{"compound": "La₃P₂", "space_group": "R-3m, rhombohedral", "system": "(11-20) face, 4.1 Å film", "method": "WC", "average DOS within approximately ±0.2 eV of the Fermi level [states/eV per atom]": 1.374}
{"compound": "Nb₄Cu₈AlGa₃", "space_group": "I4/mmm, tetragonal", "method": "r²SCAN", "formation energy per atom [eV/atom]": -0.07}